Computed values

180° domain wall on the (213̄0) plane in wurtzite Al₀.₈₇₀B₀.₁₃₀N, IDB* model, kink interval 2½ cells, step mechanism: kink motion, random configurations: 1, sites: 216 | r2SCAN+rVV10 | mean Al bond length in the bulk-like region of a domain 1.881 Å | mean B bond length in the bulk-like region of a domain 1.656 Å | avg. Al bond length, DW region 1.876 Å | avg. B bond length, DW region 1.640 Å